First-principles data

Bi2Te2Se [#11], (001) slab, 11.9 Å slab by GGA-PBEsol -> surface energy σ 0.41 J m⁻²
Se18S8I [#1], two widely spaced dopants by BEEF-vdW (remark: doubtful: it includes the strain energy of another functional's geometry) -> pair interaction energy (negative = attractive) -0.259 eV
Sc3Sn [#221] by GGA-PBEsol -> cell volume per atom 22.0 Å3/atom
Al4Nb3C6 [#166], Mn-on-Nb substitution (MnNb) (site 2 of 2), 1 out of 12 by PET-OMat-S (machine-learned potential) -> substitution energy E_sub 2.16 eV